orthorhombic Y2InN in Cmcm, (001) facet, slab thickness = 7.2 Å | HSEsol | work function: 3.04 eV
tetragonal Ag3SiTe4 in I-42m, (100) facet, slab thickness = 6.2 Å | DFT (r2SCAN) | work function: 5.11 eV
tetragonal Cu4Zn4Al in I4/mmm, (100) facet, slab thickness = 7.8 Å | DFT (LDA) | work function: 4.50 eV
FeCo5 in Cmmm, (010) surface, 15.8 Å film | hybrid DFT (HSE06) | work function: 4.19 eV
tetragonal SrMgLaIn in P4mm, (110) facet, slab thickness = 5.6 Å | hybrid DFT (HSE06) | work function: 2.85 eV
orthorhombic Ca2LaIr in Pnma, (100) facet, slab thickness = 3.8 Å | DFT (r2SCAN) | work function: 2.64 eV
BaAg2In2 in P4/nmm, (100) surface, 9.5 Å film | r2SCAN+SOC (remark: doubtful: the cells may differ in a second way, such as a distortion that only some of them made, so their differences needn't come from the stated change) | work function: 3.48 eV
orthorhombic Au2CuSn3 in Cmcm, (010) facet, slab thickness = 11.2 Å | SG4 (remark: doubtful) | work function: 4.17 eV
tetragonal TaRu2Ge in I4/mmm, (100) facet, slab thickness = 6.2 Å | hybrid DFT (HSE06) | work function: 4.59 eV
trigonal SrYPt2P2 in P-3m1, (11-20) facet, slab thickness = 4.1 Å | DFT (LDA) | work function: 3.68 eV
tetragonal HfZr3NbN5 in I4mm, (110) facet, slab thickness = 9.0 Å | DFT (LDA) | work function: 2.53 eV
rhombohedral HfBiTe in R-3m, isolated sheet, thickness of 4 layers | optB88-vdW | work function: 4.85 eV
HfCrP, film with its surfaces parallel to the (001) planes, thickness of about 8 Å, with substitution of the outermost Hf by Fe | DFT (LDA) (remark: doubtful) | work function: 4.93 eV
tetragonal IrCu8 in I4/mmm, (100) facet, slab thickness = 7.6 Å | DFT-PBEsol | work function: 4.57 eV
trigonal CaAu2AgAl2 in P-3m1, (11-20) facet, slab thickness = 4.4 Å | DFT (r2SCAN) | work function: 4.07 eV
Pd8AuZn2 in C2/m, (001) surface, 17.8 Å film | hybrid DFT (HSE06) | work function: 4.63 eV
tetragonal MnCoTe2 in P-4m2, isolated sheet, 1L | DFT (LDA) (remark: doubtful: the cells may be in different spin or electronic states, so their differences needn't come from the stated change) | work function: 4.63 eV
TiTaWAl, (110) film, about 12 Å thick | DFT (r2SCAN) | work function: 4.87 eV
tetragonal CaRuIrSi2 in I-4m2, (100) facet, slab thickness = 4.1 Å | DFT (r2SCAN) | work function: 4.24 eV
BaPdP in P-6m2, (11-20) surface, 8.3 Å film | DFT (r2SCAN) | work function: 3.02 eV
monoclinic Ti2TaW2Mo4 in C2/m, (001) facet, slab thickness = 13.4 Å | EV93 | work function: 4.02 eV
tetragonal Ti2Mo in I4/mmm, (001) facet, slab thickness = 14.1 Å | DFT-PBEsol | work function: 3.51 eV
BaCuSn2 in Cmcm, (001) surface, 9.2 Å film | DFT (r2SCAN) | work function: 3.68 eV
YPt2Al in R-3m, (11-20) surface, 6.5 Å film | DFT-PBEsol | work function: 4.10 eV
rhombohedral SrNiSi2 in R3m, (11-20) facet, slab thickness = 7.8 Å | mBEEF | work function: 3.43 eV
monoclinic Nb8V2Mo in C2/m, (100) facet, slab thickness = 15.1 Å | r2SCAN+D3(BJ) | work function: 4.00 eV
ZrTa8Nb2, film with its surfaces parallel to the (001) planes, ~7 Å thick, indexed on the ordered crystal's axes | DFT (r2SCAN) | work function: 3.87 eV
cubic AuZnGe in F-43m, (110) facet, slab thickness = 8.6 Å | DFT (r2SCAN) | work function: 4.61 eV
Mn3Sb, film with its surfaces parallel to the (111) planes, ~9 Å thick | DFT-PBEsol | work function: 4.36 eV
SbGaSe2Te, As substituting for Se (2-fold site) in a sheet, 1 in 8 | TASK (remark: doubtful: the cells may differ in a second way, such as a distortion that only some of them made, so their differences needn't come from the stated change) | work function: 5.53 eV
orthorhombic nickel disulfide in Pnnm, (100) facet, slab thickness = 9.0 Å | SOGGA | work function: 5.06 eV
Sc5PSe4 in I4/m, (100) surface, 8.5 Å film | HSE03 | work function: 2.81 eV